Compound & Space group & Case & experiment & Functional & Remark & Result \\
\hline
amorphous HfO2 with an areal OH density of 6.7 groups/nm² & - & reaction O-H* + Ta(NMe2)5 → O-Ta(NMe2)4* + HNMe2 (first ligand exchange), 1.19 nm² cell & - & r²SCAN+rVV10 & not checked against measurements; a more strongly bound state lies off this path; one patch of a glass that a learned potential made & adsorption energy of the reactant before it reacts (negative values mean binding) -1.35 eV \\
heavily doped Ge (Fd-3m) with Ga substituting for 1.56% of the host atoms (6.8×10²⁰ cm⁻³) & - & periodic array of neutral dopants, at the undoped r2SCAN lattice, no spin-orbit coupling, conduction band edge taken at L & - & LAK on r²SCAN geometries & not checked against measurements & number of mobile holes per impurity atom 1 \\
tetragonal SnO & - & O vacancy neighboring a Sn vacancy (V_O–V_Sn), charge 0, atom: Sn with 4 O at 2.09 to 2.32 Å, 3.8 Å from the defect & - & r²SCAN ΔSCF & such values missed their lab check, which had only other elements & Sn 3d binding energy shift with respect to the pristine bulk -0.23 eV; initial-state term of ΔE_B(Sn 3d) (defective minus perfect crystal) -0.25 eV; ΔE_B(Sn 3d) due to final-state effects (vs. the pristine host) 0.02 eV \\
cubic GaIrLi2 & No. 216 & - & - & PBEsol + Boltzmann transport with electron-phonon scattering & the same calculation in r2SCAN missed its lab check on Hall coefficients for a constant mean free path & ordinary Hall coefficient for ω_cτ ≪ 1 at 295 K (R_H < 0 for electrons) 0.704 ×10⁻¹⁰ m³/C; Hall mobility limited by electron-phonon scattering at T = 295 K 11 cm² V⁻¹ s⁻¹ \\
beta-Si3N4 & - & H interstitial (H_i), net spin 1 μB at charge 0 and 0 μB at charge -1, in a metastable form at charge -1 & - & HISS + one-dimensional multiphonon theory with HSE06 coupling & one charge is never the lowest (negative U); one vibration describes it poorly; other routes probably dominate; near or past the s-wave limit, so it only shows fast capture; depends on where the coupling is taken; such values missed their lab check badly, and real capture can be far faster & direct NMP hole capture cross section, 300 K, charge state -1 9e-16 cm² \\
free-standing (011) slab of polar orthorhombic (Pca21) ZrO2 with 12 cation layers & - & polar axis c, with 3 H2O taken up on each face and 1 × (H⁺ taken off on the positive face and H⁺ added on the negative face) per 38 Å² cell & - & one-shot HSE06 on r²SCAN+rVV10 orbitals and geometries & not checked against measurements; sensitive to the arrangement of H; the k-mesh can miss a band edge & bulk-referenced electron affinity (positive polarization face) 1.70 eV; electron affinity from the bulk CBM at the negative polar surface 1.20 eV \\
diamond cubic Si & Fd-3m & Rh on Si's site, net spin 1 μB at charge 0 and 0 μB at charge -1 & Si (Fd-3m): defect level below the conduction band 0.32 eV (single crystal, for Rh, acceptor, substitutional, quenched sample), defect level below the conduction band 0.31 eV (for Rh, acceptor, substitutional) & r²SCAN & this method missed its lab check & acceptor ionization energy (0/-1) 0.74 eV; trap depth E_c − E_t (0/-1) 0.04 eV \\
pristine AlN(10-10) & - & etch step *AlBr + HBr(g) → *AlBr-Br + H (on 1 N) (HBr splitting its H-Br bond; once the site has reacted with 1 HBr), 0.93 nm² cell & - & r²SCAN+rVV10 & not checked against measurements & ΔE_ads prior to reaction (< 0 when bound) -0.93 eV \\
a Si vacancy near the interface of Si4O5N2 on Si(001) & - & 1.8 Å into the Si from interface 2, at a site bonded to 4 Si & - & r²SCAN & one site in one model; shallow levels aren't counted; includes a wider rearrangement of the stack & equilibrium trap charge state with E_F at E_v of Si 0.00 e; q(E_F = E_C), Si -1 e \\
Ni substituting for Si at the coincidence interface of Pnma NiSi(010) with Ta-terminated WC-type TaN(0001) & - & substituting on the most compressed Si site, one antisite atom per 1.42 nm², matched at 5:19 surface cells, rotated by 7.4°, TaN strained by 3.5% and -3% & - & r²SCAN & not checked against measurements; an idealized interface, with no sites tried inside the TaN & segregation energy from substitutional solution in the NiSi bulk (negative when the solute is bound) 0.45 eV \\
CF2C(O)O* → CFC(O)O* + F* on Ir(111) & - & - & - & RPBE//rev-vdW-DF2 & - & activation energy from the adsorbed reactant 0.31 eV \\
monoclinic (P21/c) ZrO2 with Zn on 3.12% of the cation sites and compensating vacancies on 1.56% of the O sites & - & stress-free, one quasi-random Zr31ZnO63 cell & - & r²SCAN & not checked against measurements & ⟨ε_∞⟩ 4.81 \\